r²SCAN on HSE06 geometries run on rutile SnO₂ [#136], N-for-O substitution neighboring a N-for-O substitution (N_O–N_O), charge -1, spin 1/2, about Cs symmetry, nucleus: N with 3 Sn at 2.01 to 2.02 Å, part of the defect, 3.32 Å from the atom with the most spin finished: e²Qq/h (¹⁴N) = -2.90 MHz, net unpaired spin inside the atomic Voronoi polyhedron = 0.087 electrons
r2SCAN meta-GGA run on amorphous In-Zn oxide (In:Zn = 5:1), O atom (bonded to 3 In and 1 Zn; 3.72 Å from the defect) at an O vacancy (charge +2; the missing O was bonded to 3 In; nearest metals In at 1.9 Å, In at 2.0 Å, In at 2.2 Å, In at 3.7 Å and In at 3.9 Å) (remark: not checked against measurements; a learned potential made the glass; without the cell's charged background, about 0.2 eV higher per unit of positive charge; with the core hole its sign may differ) finished: O 1s XPS binding energy shift (initial-state approximation) referenced to the mean of all O sites in the defect-free film = -0.12 eV, ΔEB(O 1s, initial state) with respect to the same site in the defect-free cell = -0.15 eV